## bare W(110), one impact of a neutral 25 eV O atom, incident along the normal, on a line that passes 0.87 Å from W at the top and 0.84 Å from W 2.1 Å below the top, slab at 0 K
PBEsol molecular dynamics results
remark: not checked against measurements; one trajectory, not a mean
kinetic energy of the reflected O: 17.41 eV
share of its energy that the reflected O keeps: 69.6 %